Computed values

- unsupported 6-cation-layer (100) slab cleaved from ferroelectric o-ZrO₂ (Pca21), polarization along c, HF adsorbed on both sides, 1 per side per 26 Å² surface cell: r2SCAN+rVV10 (remark: not checked against measurements) surface stress fxx (x along the 5.06 Å cell edge, tensile > 0) 0.05 N/m, in-plane surface stress normal to the 5.06 Å lattice vector (positive = tensile) -0.04 N/m, absolute in-plane shear surface stress parallel to the 5.06 Å cell edge 1.93 N/m
- unsupported 8-cation-layer (110) slab cleaved from ferroelectric o-Hf₀.₅Zr₀.₅O₂ (Pca21), polar along c, Hf and Zr ordered in alternate layers, after adsorption of 1 HF on each face of the 37 Å² cell: r2SCAN+rVV10 (remark: not checked against measurements) surface stress fxx (x along the 5.06 Å cell edge, tensile > 0) -1.77 N/m, in-plane surface stress normal to the 5.06 Å lattice vector (positive = tensile) 0.71 N/m, absolute in-plane shear surface stress parallel to the 5.06 Å cell edge 0.01 N/m